Computed values

polar orthorhombic (Pca2_1) Hf0.5Zr0.5O2, Gd on 12.5% of cation sites, Ce on 6.25% of cation sites, compensating O vacancies on 3.12% of O sites (stress-free, one Hf13Zr13Gd4Ce2O62 SQS, monodomain, 1 = long axis, 3 = polarization direction with fluorite as the nonpolar reference) was studied in r2SCAN+rVV10 (remark: not checked against measurements; the polar phase is strongly distorted; a more distorted form of the stress-free polar phase is lower; functionals disagree widely), where its piezoelectric tensor element e33 equals -1.20 C/m2.

Within scalar-relativistic CCSD(T), the isolated neutral Cd–Ir diatomic system (vs. Ecm, classical scattering on the repulsive part of V(r), lowest state found) (remark: not checked against measurements) is found to have a momentum-transfer cross section at 100 eV of 5.51 Å² and a momentum-transfer cross section at 300 eV of 3.59 Å².

Al_Zr in TiZrPb2O6 (R3m) was studied in r²SCAN, where its net atomic charge of Al from Bader analysis, defect charge state +1 equals 2.58 e and its net atomic charge of Al from Bader analysis, defect charge state -1 equals 2.59 e.

Within rev-vdW-DF2, the reaction Rh(cyclo[CCH2CH2CHCHCH2CH2CH])(Cp)* → Rh(Cp)* + cyclo[CCH2CH2CHCHCH2CH2CH]* on Rh(211) (remark: this method puts whole depositions too far uphill) is found to have a reaction energy with each species adsorbed separately of -0.21 eV.

Zr2Ni12P7 (P-6) (r2SCAN structure) was studied in HSE06 + Boltzmann transport with a constant mean free path (remark: the same calculation in r2SCAN missed its lab check; the mean Hall coefficient's sign depends on the scattering that is assumed; so anisotropic that a polycrystal's value can lie far from the mean), where its ordinary RH (B ∥ a, B → 0, 295 K) equals 2.33 ×10⁻¹⁰ m³/C, its ordinary part of the weak-field Hall coefficient at 295 K for H//c (RH < 0 if electron-like) equals -16.0 ×10⁻¹⁰ m³/C and its ordinary RH at 295 K (low-field limit, directional average, negative if electron-like) equals -3.78 ×10⁻¹⁰ m³/C.

Within HSE06 on r2SCAN geometries, an O atom (bonded to 2 In and 2 Ga; 3.59 Å from the defect) at interstitial H (charge -1; as a hydroxyl; nearest metals Ga at 2.5 Å, In at 2.6 Å, Zn at 2.8 Å, Zn at 2.9 Å and In at 3.1 Å) in a-InGaZnO4 (remark: such values missed their lab check; a learned potential made the glass; it may ionize in a larger cell; metals trap two of the electrons, and in HSE06 such forms are almost never as stable as charge +1) is found to have a ¹⁷O NMR quadrupolar coupling parameter C_Q of 2.77 MHz.

Within ωB97M-V without VV10//ωB97X-D3(BJ), gaseous MoOCl (name: chlorooxomolybdenum) is found to have a dipole moment of 1.63 D.

Cd on Sn's site in free-standing monolayer 1T-SnSe2 was studied in dielectric-dependent range-separated hybrid r2SCAN (remark: such values missed their lab check), where its trap level Et − Ev (0/−) equals 1.56 eV, its trap depth Ec − Et (0/−) equals 0.80 eV, its vacuum-aligned ε(0/-1) equals -5.48 eV, its trap level Et − Ev (−/2−) equals 1.84 eV, its trap depth Ec − Et (−/2−) equals 0.53 eV and its vacuum-aligned ε(-1/-2) equals -5.21 eV.

Within RPBE//rev-vdW-DF2, atomic Cl adsorbed on Si-terminated C54-TiSi2(111) (remark: the same calculation in rev-vdW-DF2 missed its lab check on binding energies) is found to have a harmonic free energy of adsorption at 10 Pa and 200 °C of -1.89 eV, a harmonic free energy of adsorption at 10 Pa and 300 °C of -1.69 eV and a harmonic free energy of adsorption at 10 Pa and 400 °C of -1.49 eV.

the intermediate in the aqueous cleavage of the Si-O bond of Si(CH3)3-OSi(OH)3 (a cluster model of a silylated oxide or low-k film) by acetic acid (3 further explicit waters, etchant at 1 mol/L, associative path; at this point: adduct) was studied in ωB97M-V/SMD//B3LYP-D4, where its WBI of the Si–O bond to the leaving group equals 0.39, its IAO-derived charge of the silicon center equals 1.48 e and its q_IAO(leaving O) equals -0.99 e.

polar orthorhombic (Pca21) HfO2 with Si on 6.25% of the cation sites ((111) epitaxial film, biaxial strain of 0%, alloy modelled by one Hf30Si2O64 SQS, spatially uniform switching via a tetragonal structure) was studied in r2SCAN+rVV10 (remark: this method missed its lab check; the tetragonal structure is distorted; real films switch at far lower fields), where its forward intrinsic coercive field (maximum-slope estimate from the switching path) equals 10.6 MV/cm and its Ec,int from the path's maximum slope, backward direction equals 8.2 MV/cm.

The (Sn_Ga + V_Ga) complex in zinc-blende GaAs (charge -2, atom: Sn with 4 As at 2.59 to 2.63 Å, part of the defect) was studied in r²SCAN, where its ground-state Bader charge of Sn equals 0.77 e.

Within rev-vdW-DF2, a single N adatom on bare β-Mo2N(001) is found to have a shortest distance to an Mo atom at the transition state of the lowest-barrier hop of 1.70 angstrom, a saddle-point height over the outermost atom of the clean surface, lowest-energy hopping path of 1.55 angstrom, a Bader partial charge at the lowest-barrier hop's transition state of -0.90 e and an adatom local spin magnetic moment, magnitude, by Hirshfeld analysis at the saddle of the minimum-barrier hop of 0.00 Bohr magnetons.

Within PBEsol with a finer k-mesh on r2SCAN+rVV10 geometries, a shorted BaTiO3-based FeCAP (P4mm phase, (001) orientation) with Pt(001) electrodes (17 cation layers, BaO-terminated, -1% biaxial strain, fcc Pt strained to match the film, abrupt interfaces, single domain) (remark: the same calculation in r2SCAN+rVV10 missed its lab check; includes any change in the interface's bonding) is found to have a change in electron Schottky barrier height on polarization reversal (P away from minus toward the electrode) of -0.45 eV.

the reactant complex of the gas-phase reaction Hf(MeCp)2(CH3)2 + Si(O)(OSiH3)2 → Hf(OSi(CH3)(OSiH3)2)(MeCp)2(CH3) (singlet; second reactant: a molecular model of a silanone, which is an Si=O; surface modeled: silica) was studied in ωB97M-V//ωB97X-D3(BJ) (remark: not checked against measurements), where its enthalpy relative to the separated reactants at 298 K equals -104.5 kJ mol⁻¹.

a free-standing (-101) slab of monoclinic (P21/c) Hf0.5Zr0.5O2 with 8 cation layers (cations ordered in alternating Hf and Zr planes, 4 H2O per surface, in-plane cell area 35 Å²) was studied in r2SCAN+rVV10 (remark: not checked against measurements), where its diagonal component of the surface stress tensor along the 5.21 Å cell edge (tension positive) equals 0.54 N/m, its surface stress component perpendicular to the 5.21 Å axis (positive in tension) equals -0.06 N/m and its surface shear stress magnitude along the 5.21 Å cell vector equals 0.00 N/m.

ZrO2:Sc (Pca2₁, 6.25% cation-site substitution, 1.56% of O sites vacant for charge balance) ((111) epitaxial film, +2% biaxial strain, alloy modeled by one Zr30Sc2O63 SQS, polarization reversal of 32 formula units along the lowest path found without constraints) was studied in GGA-PBEsol (remark: not checked against measurements), where its ferroelectric switching energy barrier equals 12.0 meV per formula unit.

tetragonal P42/nmc Hf0.5Zr0.5O2 with Mg substituting 3.12% of the cation sites and charge-compensating vacancies on 1.56% of the O sites (on a (111) polar-phase template at -3% epitaxial strain, in its own energetically favored orientation, one Zr16Hf15MgO63 quasirandom configuration) was studied in r2SCAN+rVV10 (remark: the tetragonal cell is distorted, and is tetragonal only on average), where its volume per cation site equals 33.94 Å3 and its mean in-plane stress (tensile positive) equals -0.5 GPa.

Within PBEsol on HSE06 geometries, the (Pt_Si + F_i) complex in diamond cubic Si (Fd-3m) (charge 0, spin 1/2, about Cs symmetry, nucleus: Si with 4 Si at 2.34 to 2.37 Å, 4.02 Å from the atom with the most spin, mean of 2 alike) (remark: not a gapped ground state in this method; sensitive to the k-mesh) is found to have a net spin within the atom's Voronoi cell of 0.019 electrons.

H2O adsorbed on GaN(10-10), with one NH2 on each top Ga and one H on each top N (coverage 1.01 per nm², intact) was studied in r2SCAN+rVV10, where its shortest H···N hydrogen-bond distance (adsorbate O-H donor) equals 1.68 angstrom and its largest O-H bond length change, adsorbed minus free molecule equals 0.057 angstrom.

ZB GaN containing 8.33% antimony (cation basis) (unstressed, disorder represented by a single Ga44Sb4N48 quasirandom cell) was studied in GGA-PBEsol (remark: not checked against measurements), where its cell length a equals 4.553 angstrom.

Interstitial H next to interstitial N in 4H-SiC (P63mc) (net spin 1 μB at charge +1 and 0 μB at charge 0) was studied in DD-r2SCAN, where its trap level Et − Ev (+/0) equals 0.76 eV and its trap depth Ec − Et (+/0) equals 2.74 eV.

Within LAK on r2SCAN geometries, Ge (Fd-3m) doped with 0.463 at.% substitutional Bi (2.0×10²⁰ cm⁻³) (neutral dopants in a periodic supercell, undoped r2SCAN lattice parameters, without SOC, CBM taken at L) (remark: not checked against measurements; the sampled k-points may miss some valleys) is found to have a Fermi energy measured from the bottom of the conduction band in the dopant-free host with as many added electrons and a uniform neutralizing background of 0.194 eV.

Within r2SCAN+rVV10, the reaction Hf(NEtMe)4 → C12H31HfN4* + H* (by C-H scission; Hf(NEtMe)4 = tetrakis(ethylmethylamido)hafnium) at a full inhibitor layer of trimethoxy(propyl)silane (bound by Si(nPr)(OMe)3 → SiC5H13O2* + CH2O* + ½ H2; 2.0 per nm²), less one molecule per cell, on clean W(110) surface (1.48 nm² periodic slab model) (remark: not checked against measurements; an unconfirmed saddle; the reference layer relaxed to a lower form) is found to have a transition-state level, with the zero of energy at the separated reactants of -0.79 eV, a transition-state energy relative to the adsorbed state of 0.58 eV and a transition-state energy difference between the inhibited and uninhibited surfaces (inhibited − uninhibited, each at its best site) of 2.62 eV.